{"formula": "ThPd₂H₂", "sg": "P6/mmm, No. 191", "case": "(112̄0)-oriented surface, 9.2-Å-thick slab", "xc": "PBEsol", "N(E) within ~0.2 eV of E_F [states/eV per atom]": 0.462}
{"formula": "WMo", "sg": "Cmmm, No. 65", "case": "(010)-oriented surface, 9.0-Å-thick slab", "xc": "PBE", "remark": "doubtful", "N(E) within ~0.2 eV of E_F [states/eV per atom]": 0.948}
{"formula": "TiNbRu₂", "sg": "P4/mmm, No. 123", "case": "(110)-oriented surface, 4.3-Å-thick slab", "xc": "revPBE", "remark": "doubtful", "N(E) within ~0.2 eV of E_F [states/eV per atom]": 0.839}
{"formula": "TiSi", "sg": "Cmmm", "case": "(010) surface, 10.3 Å film", "xc": "LDA", "N(E) within ~0.2 eV of E_F [states/eV per atom]": 0.728}